Simulation summary

r²SCAN+rVV10+SOC run on tetragonal Pd7ZnAs2Te2 [I4/mmm], substitutional Bi on the As site (Bi_As), 1-in-4 replacement (remark: doubtful: it includes the strain energy of another functional's geometry) finished: substitution energy = 0.65 eV
vdW-DF2 run on Y2ScZn [P4mm], Lu substituting for Y (next to 1 Sc, 8 Y and 4 Zn), 1 in 16 (remark: doubtful: it includes the strain energy of another functional's geometry) finished: substitution energy = 0.07 eV
DFT-PBEsol run on hexagonal BaPt2In [P6_3/mmc], substitutional Rb on the Ba site (Rb_Ba), 1-in-8 replacement finished: substitution energy = 1.91 eV
AM05 run on trigonal Ga2AsSb [P3m1], substitutional Al on the Ga site (Al_Ga) (next to 4 Sb), 1-in-16 replacement (remark: doubtful: it includes the strain energy of another functional's geometry) finished: substitution energy = 0.11 eV
r²SCAN+SOC run on hexagonal Mg2La [P6_3/mmc], substitutional Pb on the Mg site (Pb_Mg) (site 1 of 2), 1-in-24 replacement (remark: doubtful: it includes the strain energy of another functional's geometry) finished: substitution energy = -1.15 eV
DFT-HSE06 run on orthorhombic cadmium orthostannate, substitutional Pt on the Cd site (Pt_Cd), 1-in-8 replacement (remark: doubtful: it includes the strain energy of another functional's geometry) finished: substitution energy = 2.07 eV
DFT-r2SCAN run on monoclinic gallium sesquisulfide, substitutional Re on the Ga site (Re_Ga) (site 2 of 2), 1-in-12 replacement (remark: doubtful) finished: substitution energy = 3.35 eV
MS0 run on monoclinic NaY2AgSe4 [P2/m], substitutional Cd on the Ag site (Cd_Ag), 1-in-4 replacement (remark: doubtful: it includes the strain energy of another functional's geometry) finished: substitution energy = 0.41 eV